{"formula": "InAl₂P₃", "sg": "I4̄m2", "case": "+2% strain applied along the [001] axis", "xc": "r2SCAN", "remark": "without LO-TO splitting", "maximum zone-center phonon frequency (no LO-TO splitting) [cm⁻¹]": 441}
{"formula": "V₄Si₃GeS₄", "sg": "I4̄2m", "xc": "r²SCAN+rVV10", "minimum optical phonon frequency ω_min at the Γ point (imaginary modes negative) [cm⁻¹]": 111.0}
{"formula": "BaSrHgP₂", "sg": "Cmc2₁", "xc": "PBE0", "calculated band gap [eV]": 1.64}
{"formula": "wurtzite CdSe", "sg": "P6₃mc", "case": "+1.12% shear deformation between [11̄00] and [0001]", "xc": "PBEsol+SOC", "calculated minimum direct energy gap [eV]": 0.365, "expt.": "unstrained CdSe (hexagonal, P63mc): band gap = 1.74 eV"}